Formula  Symmetry  System  Theory  Remark  Result
clean NiAl(110)  -  C atom (bonded to 3 H and N; one of 8 alike) of intact adsorbed Zr(NMe2)4, coverage 1.08 × 10¹⁴ cm⁻²  r2SCAN+rVV10  -  length of the shortest carbon–hydrogen bond 1.09 Å; longest C–H bond length 1.10 Å; C–N bond length 1.47 Å; height above the topmost non-hydrogen atom of the adsorbate-free surface 3.1 Å
bare CoSi₂(111) slab whose topmost trilayer is Si–Co–Si  -  surface Si atom (bonded to 3 Co and 3 Si, and to C of the adsorbate; level with the adsorbate-free surface's top heavy atom) beside reacted GaEt3 (split into C4H10Ga (on Co and Si) and C2H5 (on Si)), coverage 0.91 × 10¹⁴ cm⁻²  PBEsol ΔSCF on r2SCAN+rVV10 geometries  its lab check passed, but had no case like this; other products may be lower  E_B(Si 2p3/2) (E_F = 0, calibrated to one experimental line) 99.12 eV; silicon 2p3/2 core-electron binding energy shift (ΔCEBE) from the same level in the substrate -0.46 eV
InGaZnO₄ (indium gallium zinc oxide)  P2/m, #10  zinc-on-gallium antisite defect (ZnGa), no cation disorder, lowest-energy defect geometry at each charge  HSE06  the supercell may bias an open shell's anisotropy; not checked against measurements  minimum principal component of the elastic dipole tensor for q = 0 (positive = expansive) 2.8 eV; middle principal value of the elastic dipole tensor P_ij at q = 0 (positive = expands the crystal) 4.2 eV; largest principal value of the elastic dipole tensor in charge state 0 (positive for lattice expansion) 5.6 eV
gas-phase dissociative electron attachment e⁻ + In(C5Me5)Me2 → InMe2 + C5Me5⁻  -  -  B2GP-PLYP-D3(BJ)//ωB97X-D3(BJ)  not checked against measurements  thermochemical onset at 0 K 1.16 eV
Ru (0001), bare  -  reaction AlEt3 → AlEt2* + Et* (AlEt3 = triethylaluminium) at a full inhibitor layer of (dimethylamino)trimethylsilane (bound by SiMe3(NMe2) → SiC5H14N* + ½ H2; 1.9 per nm²), less one molecule per cell,, lateral cell area 1.57 nm², under 10 Pa of gas  transition-state theory on rev-vdW-DF2//r2SCAN+rVV10  not checked against measurements; other bonds change too; with estimated vibrations  log10(k_rev/s⁻¹) at 250 °C 9.4
third intermediate in the aqueous cleavage of the Si-Sn bond of SiH3-SnH3 (a cluster model of SiGeSn) by F⁻  -  3 further explicit waters, etchant at 1 mol/L, associative path; at this point: with the bond broken and a new group on the center  ωB97M-V/SMD//B3LYP-D4  -  q_IAO(central Si) 1.06 e; leaving-tin IAO charge -0.16 e
the reaction 15 CoSi2(s) + Co(EtCp)2(g) → 16 CoSi(s) + 14 SiC(s) + 9 H2(g)  -  -  rev-vdW-DF2  this method missed its lab check, putting depositions too far uphill  ΔE_elec of reaction -6.59 eV; Gibbs reaction energy at 200 °C, all gases at 1 bar each -11.88 eV; Gibbs reaction energy at 300 °C, all gases at 1 bar each -12.59 eV; Gibbs reaction energy at 400 °C, all gases at 1 bar each -13.29 eV
InMe3 adsorbed on fluorinated rutile SnO2(110), with 4.7 terminal F and 4.7 bridging F per nm²  -  coverage 0.78 per nm², reacted: split into InC2H6 (on F) and CH3 (on F), 1 In-C bond opened  r2SCAN+rVV10  electrons probably enter the slab's conduction band, so it's sensitive to the cell and method  shortest In(adsorbate)-F(surface) bond length 2.20 Å; shortest C(adsorbate)-F(surface) bond length 1.45 Å
gas-phase reaction SiMe3(NiPr2) → SiMe3(NHiPr) + propene  -  -  transition-state theory on PBE0-D3(BJ)  not checked against measurements  log10 of the high-pressure-limit rate constant in s⁻¹ at 200 °C -17.4; log10 of the high-pressure-limit rate constant in s⁻¹ at 300 °C -12.1; log10 of the high-pressure-limit rate constant in s⁻¹ at 400 °C -8.3
amorphous TiO₂ film surface with an areal OH density of 4.1/nm²  -  dimethylbis(methylcyclopentadienyl)hafnium adsorbed, 1.46 nm² supercell  transition-state theory on rev-vdW-DF2//r2SCAN+rVV10  not checked against measurements; one patch of a glass that a learned potential made  Arrhenius desorption activation energy of the intact molecule at 250 °C 0.93 eV; log10 of the rate constant for non-dissociative desorption in s⁻¹ at 150 °C 7.1; log10 of the rate constant for non-dissociative desorption in s⁻¹ at 250 °C 9.3; log10 of the rate constant for non-dissociative desorption in s⁻¹ at 350 °C 10.7; log10 of the rate constant for non-dissociative desorption in s⁻¹ at 450 °C 11.7
wurtzite aluminium nitride  -  substitutional tin on the aluminum site (SnAl), overall spin moment 0 μB when the defect charge is +1, 1 μB when it is 0  r2SCAN  one charge is never the lowest (negative U); from an extrapolated curve; such barriers missed their lab check, and real ones can be far lower  electron capture barrier E_b (classical, CCD, initial charge state q = +1) 0.00 eV; electron capture barrier from Marcus theory (initial charge state +1) 0.01 eV; ΔE_b for h⁺ capture (Marcus), initial charge state 0 2.27 eV
clean RuAl(110)  -  O atom (bonded to H and C, and to Ru of the surface) of intact adsorbed HCOOH, coverage 1.00 × 10¹⁴ cm⁻²  PBEsol ΔSCF on r2SCAN+rVV10 geometries  its lab check passed, but had no case like this; at best metastable, as a reacted form is lower  E_B(O 1s) (E_F = 0, calibrated to one experimental line) 533.40 eV
the reaction CH3C(O)CC(CH)O* + O* → CH2C(O)CC(CH)O* + OH* on Ir(211)  -  -  RPBE//rev-vdW-DF2  -  ΔE‡ from the separately adsorbed reactants 1.34 eV
CH₃F* → CH₃* + F* on Rh(111)  -  -  harmonic transition-state theory on optB88-vdW//rev-vdW-DF2  the same calculation in rev-vdW-DF2 missed its lab check on barriers; only an estimate, as no saddle converged  log10 k_f(200 °C) in s⁻¹ 1.6; log10 k_f(300 °C) in s⁻¹ 3.2; log10 k_f(400 °C) in s⁻¹ 4.4; log10 of the site-normalized backward rate constant in s⁻¹ at unit coverages, 300 °C 1.0; log10 of the reactive sticking coefficient at 300 °C -8.7
diamond-cubic Ge  Fd-3m  Pb on Ge's site  HSE06  this method missed its lab check  only thermodynamically stable charge state 0.00 e
vapor-phase Ta(NH₂)₄ splitting into neutral Ta(NH₂)₃ and NH₂ fragments  -  -  r2SCAN-D4//ωB97X-D3(BJ)  not checked against measurements  BDE(0 K) 3.93 eV
non-crystalline Si₄O₅N₂  -  reaction Si-O + H2O → Si-OH + H-O of one molecule with one Si-O bond, attack on Si bonded to 3 O and 1 N, cleaving one typical 1.62 Å bond to O that bridges 2 Si at 124°  PBE0-D3(BJ) on r2SCAN+rVV10 geometries  not checked against measurements; a learned potential made the glass  reactant complex energy with respect to the isolated molecule and the empty glass -0.48 eV
amorphous multicomponent oxide with In, Ga and Zn cations in a mole ratio of 1:3:2  -  In atom (neighbours O at 2.04, 2.11, 2.11, 2.18 and 2.20 Å; nearest metal Zn at 2.97 Å; 4.32 Å from the defect) at an O vacancy (charge +1; the missing O was bonded to 1 In, 1 Ga and 2 Zn; nearest metals Ga at 1.6 Å, Zn at 1.9 Å, Zn at 2.3 Å, In at 2.7 Å and Ga at 3.5 Å)  LAK on r2SCAN geometries  a learned potential made the glass; this form is never the stable one in HSE06  s-orbital spin population in the atom's PAW sphere 0.002 electrons; n_p↑ − n_p↓ within the atomic PAW sphere 0.002 electrons; net spin of d character in the atom's projector augmented-wave sphere 0.001 electrons
ZrO₂:Sr (Pca2₁, 3.12% cation-site substitution, 1.56% of O sites vacant for charge balance)  -  -3% biaxial strain relative to the polar phase's (001) plane, lowest-energy orientation for this phase, one Zr₃₁SrO₆₃ SQS cell  r2SCAN+rVV10  not checked against measurements  shortest axis of the pseudocubic unit cell 4.914 Å; second-longest pseudocubic lattice parameter 5.123 Å; maximum pseudocubic lattice parameter 5.340 Å
Langmuir–Hinshelwood reaction of Co(acac)2 with atomic oxygen to give Co(CH₃C(O)CHC(CH₂)O)(acac)* and OH* on the Co(0001) facet  -  acac: acetylacetonate  rev-vdW-DF2  this method puts whole depositions too far uphill  energy of reaction with all species adsorbed separately -0.06 eV
Si(111), with one H on each top Si atom  -  etch step (*Si)3SiF + HF(g) + H2O(g) → (*Si)2SiF2 + *SiH + H2O(g) (HF breaking the Si-Si back bond, with H2O as the proton's relay), 1.15 nm² cell  rev-vdW-DF2//r2SCAN+rVV10  not checked against measurements; other bonds change too  reaction energy from the separated reactants to the separated products -0.49 eV; E(adsorbed products) − E(separated reactants) -0.69 eV; desorption energy (E_des) of the gas-phase product 0.20 eV
a-In-Ga-Zn-O (In:Ga:Zn = 3:1:1) containing an H_i defect  -  168-atom supercell, sample 8, E_F at the CBM, referenced to ½H₂  r2SCAN  a learned potential made the glass; not checked against measurements; the trap may ionise in a larger cell  formation energy at the energetically preferred site for a hydroxyl beside a pair of trapped electrons, net charge -1 0.53 eV
single Mo adatom on a pseudomorphic two-layer W film on Mo(110)  -  -  transition-state theory on r2SCAN+rVV10  not checked against measurements; the added element's arrangement is assumed  per-path rate constant for hopping in the lowest-barrier direction at 25 °C 0.071 s⁻¹; per-path rate constant for hopping in the lowest-barrier direction at 100 °C 36 s⁻¹; per-path rate constant for hopping in the lowest-barrier direction at 250 °C 43000 s⁻¹; per-path rate constant for hopping in the lowest-barrier direction at 400 °C 2.2e+06 s⁻¹
amorphous multicomponent oxide with In, Ga and Zn cations in a mole ratio of 2:1:3  -  In atom (neighbours O at 2.12, 2.12, 2.25, 2.27, 2.30 and 2.31 Å; nearest metal Zn at 3.10 Å; 5.13 Å from the defect) at an O vacancy (charge +1; the missing O was bonded to 1 In, 1 Ga and 1 Zn; nearest metals Ga at 2.0 Å, Zn at 2.2 Å, In at 2.3 Å, In at 2.9 Å and Zn at 3.2 Å)  LAK on r2SCAN geometries  not checked against measurements; a learned potential made the glass; the isotropic part lacks core polarization; this form is never the stable one in HSE06  isotropic hyperfine constant A_iso of ¹¹⁵In 104 MHz; ¹¹⁵In hyperfine coupling tensor principal component (smallest in magnitude) 101 MHz; principal value of A(¹¹⁵In) with the second-largest magnitude 101 MHz; ¹¹⁵In hyperfine coupling tensor principal component (largest in magnitude) 108 MHz
formation of SiH₂* and iPr-AMD* from SiH₂N(C(CH₃)(NCH(CH₃)₂))(CH(CH₃)₂)* on δ-Ni₂Si(100) terminated by nickel (unit cell edges b < a < c)  -  iPr-amd: N,N'-diisopropylacetamidinate  optB88-vdW//rev-vdW-DF2  the same calculation in rev-vdW-DF2 missed its lab check  activation barrier relative to the adsorbed reactant 0.50 eV
amorphous multicomponent oxide with In, Ga and Zn cations in a mole ratio of 1:1:4  -  Zn atom (bonded to 4 O; to 5 O without the defect; 3.81 Å from the defect) at interstitial H (charge -1; as a hydroxyl; nearest metals Zn at 2.5 Å, Zn at 2.6 Å, In at 2.7 Å, In at 2.8 Å and Zn at 2.9 Å)  r2SCAN  such values missed their lab check; a learned potential made the glass; it may ionize in a larger cell; metals trap two of the electrons, and in HSE06 such forms are almost never as stable as charge +1; the sign means little, as η is near 1  ⁶⁷Zn quadrupole coupling constant (C_Q) -15.0 MHz; quadrupole asymmetry parameter η 0.94
amorphous In-Zn oxide (In:Zn = 1:3)  -  O atom (bonded to 2 In and 2 Zn; 3.39 Å from the defect) at an O vacancy (charge +2; the missing O was bonded to 4 Zn; nearest metals Zn at 2.4 Å, Zn at 2.5 Å, Zn at 2.6 Å, Zn at 2.6 Å and Zn at 3.3 Å)  LAK on r2SCAN geometries  such values missed their lab check; a learned potential made the glass; includes a lasting rearrangement of the glass  ¹⁷O QCC (C_Q) 2.00 MHz
CH3OH adsorbed on Mo/N-terminated β-Mo2N(001)  -  -  rev-vdW-DF2  -  ΔZPVE on adsorption 0.05 eV; q_ads (Bader) -0.03 e; ΔΦ (after minus before adsorption) at one adsorbate per 1.08 nm² -0.57 eV; ω_max of the adsorbate (harmonic) 3486 cm^-1
W(N(CH3)2)2 adsorbed on W(110)  -  -  r2SCAN+rVV10//rev-vdW-DF2  the same calculation in rev-vdW-DF2 missed its lab check  formation energy referenced to solid W and gas-phase CH₄, NH₃ and H₂ 1.76 eV
the gas-phase ligand exchange MoO2Br2 + SiH2Cl2 → MoO2BrCl + SiH2BrCl  -  -  CCSD(T)//ωB97X-D3(BJ)  not checked against measurements  H(products) − H(reactants) at 298 K 12.2 kJ/mol
Pt vacancy on Al-terminated fluorite PtAl2(111)  -  bulk-truncated surface, most stable termination  PBEsol  the same calculation in r2SCAN missed its lab check on pure metals' adatoms  activation energy for migration 2.12 eV; total activation energy of diffusion (E_form + E_mig), stoichiometric crystal at 300 °C 3.53 eV
hexagonal gallium mononitride  -  complex formed by a vacancy on the gallium sublattice and substitutional scandium on the gallium site (VGa–ScGa), overall spin moment 3 μB when the defect charge is 0, 2 μB when it is -1  HSE06  the spin is unsure; such values missed their lab check  relaxation energy in charge state 0, from the equilibrium geometry of charge state -1 0.51 eV; Huang–Rhys factor S for relaxation in charge state 0 from the geometry of charge state -1 13; effective phonon energy at charge 0, 0/-1 configuration coordinate 32 meV; relaxation energy in charge state -1, from the equilibrium geometry of charge state 0 0.54 eV; Huang–Rhys factor S for relaxation in charge state -1 from the geometry of charge state 0 13; effective phonon energy at charge -1, 0/-1 configuration coordinate 34 meV